TiSiO₄ (space group Cmmm), [010], [001] shear strain component = +4.5%
functional: r²SCAN
elastic strain energy: 7.380 meV atom⁻¹
tangential stress: 5.753 GPa

K₂LaYO₄ (space group P2/m), [010], [001] shear strain component = +3.38%
functional: r²SCAN+D3(BJ)
elastic strain energy: 2.131 meV atom⁻¹
tangential stress: 1.182 GPa